Q: What does ωB97M(2) with measured sublimation enthalpies give for the W(CH3)6/O2 process for W, W(CH3)6(g) + 6 O2(g) → W(s) + 6 CO2(g) + 9 H2(g) (remark: the same calculation in ωB97M-V missed its lab check)?
A: The reaction enthalpy at 298 K is -26.26 eV.

Q: What does ωB97M(2) with measured sublimation enthalpies give for the reaction 1/2 [RhCl(CO)2]2(g) + 1/6 SiH4(g) → Rh(s) + 1/6 SiCl2(g) + 2 CO(g) + 2/3 HCl(g) (remark: the same calculation in ωB97M-V missed its lab check)?
A: The reaction enthalpy at 298 K is 1.15 eV.

Q: What does CCSD(T) with measured sublimation enthalpies and rev-vdW-DF2's formation energy of the solid give for the reaction Ti(N(CH3)2)3Cp(g) + [AlCl3]2(g) + 3 H2(g) → TiAl(s) + AlCp(g) + 3/2 HN(CH3)2(g) + 3/2 CH3NCH2(g) + 6 HCl(g)?
A: The reaction enthalpy at 298 K is 11.53 eV.

Task: estimate the CCSD(T) with measured sublimation enthalpies and rev-vdW-DF2's formation energy of the solid result for the formation of solid TiSi2 from TiI4(g) and 6 SiH3Cl(g) with release of SiI4(g), 3 SiH2Cl2(g) and 6 H2(g).
Answer: reaction enthalpy at 298 K -1.02 eV

Q: What does CCSD(T) with measured sublimation enthalpies give for the reaction Al(C2H5)3(g) + 1/4 [CuCl]4(g) → Cu(s) + Al(C2H5)2Cl(g) + 1/2 C2H4(g) + 1/2 C2H6(g)?
A: The reaction enthalpy at 298 K is -0.97 eV.

Q: What does ωB97M(2) with measured sublimation enthalpies give for the reaction Co(tmeda)Cl2(g) + 2 AlH3(N(CH3)3)(g) → Co(s) + 2 AlCl(g) + CH3N(CH3)CHCHN(CH3)CH3(g) + 2 N(CH3)3(g) + 4 H2(g) (tmeda: tetramethylethylenediamine) (remark: the same calculation in ωB97M-V missed its lab check)?
A: The reaction enthalpy at 298 K is 3.69 eV.

Task: estimate the ωB97M-V with measured sublimation enthalpies and rev-vdW-DF2's formation energy of the solid result for the reaction MoH2Cp2(g) + 2 SiH3CH3(g) → MoSi2(s) + CpH(g) + 7/2 C2H2(g) + 11/2 H2(g) (remark: this method missed its lab check).
Answer: reaction enthalpy at 298 K 6.41 eV

Q: What does ωB97M-V with measured sublimation enthalpies and rev-vdW-DF2's formation energy of the solid give for the reaction 2 Ni(acac)2(g) + 7 Al(C2H5)3(g) → Ni2Al3(s) + 4 Al(C2H5)2(acac)(g) + 13 C2H4(g) + 13/2 H2(g) (acac: acetylacetonate) (remark: this method missed its lab check)?
A: The reaction enthalpy at 298 K is -2.17 eV.